First-principles data

PBEsol predicts that tetragonal Ni<sub>2</sub>Pd<sub>2</sub>GeSi [No. 123] has a computed band gap of 0.00 eV.

LDA predicts that rhombohedral thallium lithium bismuth chloride (TlLi<sub>2</sub>BiCl<sub>6</sub>) [No. 148] (pressure: 1 GPa) has a computed band gap of 3.08 eV.